Simulation summary

unsupported 5-cation-layer HfO₂ (111) slab cleaved from the cubic Fm-3m phase, at -3% biaxial strain, bare, held to its symmetry / one-shot HSE06 on r²SCAN+rVV10 orbitals and geometries (remark: not checked against measurements; keeps its phase only while its symmetry is held; the k-mesh can miss a band edge) / electron affinity (EA) based on the bulk conduction band edge, averaged over the top and bottom surfaces: 2.63 eV